Simulation summary

[rev-vdW-DF2] SiH (P-3m1), 2D slab, 1-layer slab: cleavage energy = 0.2 J/m2
[PBE] GeSc2SeS3 (Imm2): directionally averaged hole effective mass (harmonic mean) = 0.208 m0, excess enthalpy over a mechanical mixture of I-4m2 GeSc2Se4 and I-4m2 GeSc2S4 = 17.98 meV per atom